DFT results

Calculations on a sheet of ordered Sb2Se1.5Te1.5 with PBEsol+D3(BJ) (remark: doubtful) yield an E_vac − E_CBM of 4.11 eV.
With PBE0@PBE, we obtain for the (100) surface of LaSi2NbO8 (space group I-4m2) (3.5 Å film) an E_vac − E_CBM of 4.14 eV.
Calculations on a sheet of ordered MoS1.5Se0.5 (space group Cm) (1L) with rev-vdW-DF2 (remark: doubtful) yield an E_vac − E_CBM of 4.50 eV.
With GGA-PBEsol, we obtain for a sheet of ordered GaTe0.5Se0.25S0.25 (remark: doubtful) an E_vac − E_CBM of 4.09 eV.
With revPBE, we obtain for the (11-20) face of hexagonal-diamond Ge (space group P6_3/mmc) (H-capped slab of thickness 16.2 Å) an E_vac − E_CBM of 3.80 eV.
Calculations on the (0 1 0) face of Y2O3 (space group Pccn) (18.2-Å-thick slab) with rSCAN yield an E_vac − E_CBM of 1.65 eV. Experiment gives Y2O3 (Ia-3) an electron affinity of 1.84 eV.
Calculations on a sheet of Cu2WP2Cl2 with GGA-PBEsol (remark: doubtful) yield an E_vac − E_CBM of 3.64 eV.
With GGA-PBEsol, we obtain for the (11-20) face of ordered In0.5Ga0.5P (space group P3m1) (4.0-Å-thick slab) an E_vac − E_CBM of 3.84 eV.
With GGA-PBEsol, we obtain for the (1 0 0) face of ordered Hf0.5Zr0.5O2 (space group Cmmm) (6.8-Å-thick slab) an E_vac − E_CBM of 3.39 eV.
Calculations on a sheet of rhombohedral WS2 (2 monolayers) with HSE06@PBE (remark: doubtful) yield an E_vac − E_CBM of 3.51 eV.
With HSE06 hybrid DFT, we obtain for a sheet of CdMnCl4 an E_vac − E_CBM of 3.40 eV.
Calculations on the (0 0 1) face of TiO2-II (12.2-Å-thick slab) with GGA-PBEsol yield an E_vac − E_CBM of 4.47 eV. Experimentally, TiO2 (phase not stated) has an electron affinity of 4.1 eV.
Calculations on a sheet of ordered H2Cd0.5Zn0.5O2 (space group P2/m) (2 monolayers) with HSE06@PBE yield an E_vac − E_CBM of 1.58 eV.
Calculations on a sheet of ordered In0.5Ga0.5S (space group P6_3mc) (1L) with r2SCAN+D3(BJ) (remark: doubtful) yield an E_vac − E_CBM of 4.38 eV.
Calculations on a sheet of 1T-SnSSe (2 monolayers) with PBE+D3(BJ) (remark: doubtful) yield an E_vac − E_CBM of 5.05 eV.
With PBEsol+D3(BJ), we obtain for the (0001) face of corundum-type In2O3 (7.3-Å-thick slab) an E_vac − E_CBM of 5.11 eV. When In2O3 (Ia-3) is measured, the electron affinity is 4.45 eV.
With r2SCAN meta-GGA, we obtain for the (0 0 1) face of Mg2ZnO3 (space group I4/mmm) (12.7-Å-thick slab) an E_vac − E_CBM of 1.86 eV.
Calculations on a sheet of HfSSe with DFT-LDA yield an E_vac − E_CBM of 5.29 eV.
With GGA-PBE, we obtain for a (010) film of SrCaH4 (about 14 Å thick (on the ordered crystal's own axes), with F for the outermost H) an E_vac − E_CBM of 0.99 eV.
With r2SCAN meta-GGA, we obtain for the (001) surface of BaTeO3 (space group P21/m) (20.3 Å film) an E_vac − E_CBM of 2.25 eV.
Calculations on the (100) surface of GeSi2 (space group I-4m2) (7.9 Å film, hydrogen-capped) with GGA-PBE yield an E_vac − E_CBM of 3.46 eV.
Calculations on the (1 1 0) face of NaNO2 (space group Imm2) (9.1-Å-thick slab) with GGA-PBE yield an E_vac − E_CBM of 3.29 eV.
Calculations on the (11-20) face of In4NAs3 (space group R3m) (6.1-Å-thick slab) with DFT-LDA yield an E_vac − E_CBM of 4.70 eV.
Calculations on the (1 0 0) face of anatase-type ZrO2 (10.1-Å-thick slab) with rSCAN yield an E_vac − E_CBM of 2.68 eV. As measured, ZrO2 (phase not stated) has an electron affinity of 2.4 eV.
With LAK, we obtain for a sheet of ordered AlTe0.5S0.5 (remark: doubtful) an E_vac − E_CBM of 3.39 eV.
Calculations on the (11-20) face of ordered Sn0.2Ge0.8Se0.2Te0.8 (space group R3m) (6.3-Å-thick slab) with GGA-PBE yield an E_vac − E_CBM of 4.21 eV.
With GGA-PBEsol, we obtain for the (11-20) face of ordered Hg0.5Zn0.5S (space group P3m1) (5.9-Å-thick slab) an E_vac − E_CBM of 4.17 eV.
With GGA-PBE, we obtain for the (11-20) surface of In4AlN2Sb3 (space group R3m) (8.3 Å film) an E_vac − E_CBM of 4.35 eV.
Calculations on the (110) surface of GaAlN2 (space group P4/mmm) (4.1 Å film) with HSE06@PBE yield an E_vac − E_CBM of 3.02 eV.
With optB88-vdW, we obtain for a sheet of WTiMoS6 (space group Cm) (2 monolayers) (remark: doubtful) an E_vac − E_CBM of 6.05 eV.
Calculations on the (11-20) face of ordered PbS0.8Se0.2 (space group R-3m) (8.4-Å-thick slab) with GGA-PBE yield an E_vac − E_CBM of 3.33 eV.
Calculations on the (11-20) face of ordered Ga0.25Al0.75Sb (space group R3m) (8.8-Å-thick slab) with GGA-PBE yield an E_vac − E_CBM of 4.03 eV.